AlAu4Ag4 (space group Cm), (001) plane strained biaxially by +2%, remaining dimensions unchanged
functional: PBEsol
density of states within about 0.2 eV of the Fermi level: 0.304 states/eV per atom
energy relative to the unstrained cell: 11.38 meV/atom
mean in-plane stress, positive in tension: 5.184 GPa

bcc Mo, (111) plane strained biaxially by -2.25%, remaining dimensions unchanged
functional: r2SCAN
density of states within about 0.2 eV of the Fermi level: 0.558 states/eV per atom
mean Fermi velocity: 8.710 10⁵ m/s
energy relative to the unstrained cell: 33.78 meV/atom
mean in-plane stress, positive in tension: -15.70 GPa

Sb2Ga2P3As (space group P3m1)
functional: LDA
density of states within about 0.2 eV of the Fermi level: 0.350 states/eV per atom

1T-NbS2 (space group P-3m1), -1.2% uniaxial strain along [1-100]
functional: OFR2
density of states within about 0.2 eV of the Fermi level: 0.597 states/eV per atom
mean Fermi velocity: 4.451 10⁵ m/s

ZnTi2N MAX phase
functional: r2SCAN-L
density of states within about 0.2 eV of the Fermi level: 0.538 states/eV per atom

GaAl4Zn3 (space group R-3m), shear strain of +1.2% between the [1-100] and [11-20] directions
functional: PBEsol+D3(BJ)
density of states within about 0.2 eV of the Fermi level: 0.341 states/eV per atom

Ga5N4P (space group R3m)
functional: r2SCAN+rVV10
density of states within about 0.2 eV of the Fermi level: 0.046 states/eV per atom

Pd2Nb (space group Immm)
functional: LDA
density of states within about 0.2 eV of the Fermi level: 0.627 states/eV per atom
mean Fermi velocity: 5.408 10⁵ m/s

MnCo (space group P3m1), (10-10) plane strained biaxially by +2.4%
functional: r2SCAN-L
density of states within about 0.2 eV of the Fermi level: 1.139 states/eV per atom
mean Fermi velocity: 2.708 10⁵ m/s
spin polarisation near the Fermi level: -19.82 %
largest spin moment on one atom: 1.570 μB

PtYPO (space group P4/nmm)
functional: mBEEF
density of states within about 0.2 eV of the Fermi level: 0.349 states/eV per atom

Au5Pd3Nb (space group Imm2)
functional: PBEsol
remark: doubtful: the average over energy may be far from the value at the Fermi level itself, and can even change the other way
density of states within about 0.2 eV of the Fermi level: 0.770 states/eV per atom

Hf2NbC2N (space group Imm2)
functional: PBEsol
density of states within about 0.2 eV of the Fermi level: 0.283 states/eV per atom

Ti4CN (space group Cmmm), lattice parameters set to Hf4CN values
functional: LAK
density of states within about 0.2 eV of the Fermi level: 0.650 states/eV per atom

HfSe3 (space group Cmcm)
functional: rev-vdW-DF2
density of states within about 0.2 eV of the Fermi level: 0.141 states/eV per atom

ZnZrMg (space group P4/nmm)
functional: HSE06
density of states within about 0.2 eV of the Fermi level: 0.485 states/eV per atom

Ga2Ru3B2 (space group Cmmm)
functional: LDA
density of states within about 0.2 eV of the Fermi level: 0.460 states/eV per atom